DFT results

crystal; space group; functional; density of states within about 0.4 eV of the Fermi energy [states/eV per atom]
Ca3LaAl8; P3m1; HISS; 0.406